First-principles data

orthorhombic MnO (manganese oxide) (Pmc2$_1$)
functional: DFT (PBEsol)
net spin moment: 0.00 μ_B/atom